When the gas-phase reaction TiBr4 + CH3SH → Ti(CH3S)Br3 + HBr is calculated with ωB97X-D3(BJ), the length of the reacting Ti–Br bond in the first reactant is 2.30 Å, the Ti-Br Mayer BO (reacting bond, reactant 1) is 1.24, the Hirshfeld partial charge on the Ti atom of the first reactant is 0.30 e, the length of the reacting H–S bond in the second reactant is 1.34 Å and the Mayer's bond order for the reacting hydrogen-sulfur bond in the second-listed reactant is 0.98.